compound, space group, theory, cell volume per atom [Å³ per atom]
Sr2Y2CuAgO8, Amm2, DFT-r2SCAN, 13.1